NdYbS3 in Cmcm, (100) surface, ending in NdYbS3 over NdYbS3
functional: r²SCAN
work function: 5.03 eV

Sc6FeAs2 in P-62m, (0001) surface, ending in Sc3Fe over Sc3As2
functional: r²SCAN
work function: 3.51 eV

SrCoZn2Ga(100) surface in No. 123, half a layer of SrZn termination above CoZnGa
functional: r²SCAN
work function: 3.00 eV

ThCo2Sn2(100) surface in No. 129, ThCo2Sn2 termination above ThCo2Sn2
functional: r²SCAN
work function: 4.14 eV

CaAg4(101) surface in No. 87, half a layer of Ag termination above Ca
functional: r²SCAN
work function: 2.94 eV

LaMgNiSn2 in P4/nmm, (001) surface, ending in half a plane of Sn over 2 Mg
functional: r²SCAN
work function: 4.79 eV

YScZnGa(111) surface in No. 216, Y termination above Ga
functional: r²SCAN
work function: 2.48 eV

FeTa3S6(10-10) surface in No. 182, Ta2S4 termination above FeTa2S4
functional: r²SCAN
work function: 4.38 eV